According to rev-vdW-DF2 on r2SCAN+rVV10 geometries, the reaction Sn-O + NH3 → Sn-NH2 + H-O of one molecule with one Sn-O bond in glassy ZnSnO₃ (lowest found in a search over such bonds) (remark: the same calculation in r2SCAN+rVV10 missed its lab check on reaction energies; a learned potential made the glass; the search is unsure in glasses with a metal; may be too high, as the bonds picked for it gave no value; the attacked bond doesn't fully break; includes a lasting rearrangement of the glass) has a reaction energy (from the free gas and the empty glass, negative if favourable) of 0.60 eV. According to optB88-vdW//rev-vdW-DF2, the reaction H2O* → OH* + H* on Mo(321) precovered with 6.3 I per nm² (1.11 nm² cell) (remark: not checked against measurements) has a reaction energy (each species adsorbed separately) of -1.15 eV. According to r2SCAN+rVV10//rev-vdW-DF2, the reaction N2O* → NO* + N* on Rh(111) precovered with 3.0 PF3 per nm² (1.01 nm² cell) (remark: not checked against measurements; the slab's lower magnetic state isn't used) has a reaction energy (each species adsorbed separately) of -2.13 eV. At the rev-vdW-DF2 level, the elementary step SiF₂N(CH₃)₂* → SiFN(CH₃)₂* + F* on the Si-terminated ZrSi₂(021) surface, axes c < a < b (remark: not checked against measurements) shows a reaction energy (each species adsorbed separately) of 0.05 eV. At the rev-vdW-DF2 level, H atom transfer from adsorbed CH₃CH to the Al-terminated NiAl(100) surface, leaving CH₃C* (remark: not checked against measurements) shows a reaction energy (each species adsorbed separately) of 0.08 eV. According to r2SCAN+rVV10//rev-vdW-DF2, the dissociation of adsorbed HCOOH into COOH* and H* on Ru(0001) bearing 2.9 trimethylenemethane per nm² (1.02 nm² cell, tmm: trimethylenemethane) (remark: not checked against measurements) has a reaction energy (each species adsorbed separately) of -0.45 eV. At the r2SCAN+rVV10 level, the etch step *TiF2 + *O + HF(g) + H2O(g) → *TiF2-F + *O-H + H2O(g), where F is shared with Ti (HF splitting its H-F bond over TiF2 and O, with H2O as the proton's relay) on fluorinated anatase TiO2(101), with 5.2 terminal F and 5.2 bridging F per nm² (1.16 nm² cell) (remark: not checked against measurements; the product is barely a minimum) shows a reaction energy (from the separated reactants to the adsorbed products, before desorption) of -0.34 eV and a desorption energy of the gaseous product of 0.76 eV. At the rev-vdW-DF2 level, the bond-breaking step that turns adsorbed HCHO into adsorbed CH₂ plus oxygen adatom on Si/Ti-terminated Ti₅Si₃(0001) (remark: not checked against measurements; the program warned about an electronic state; an adsorbed atom has sunk below the surface) shows a reaction energy (each species adsorbed separately) of -2.72 eV.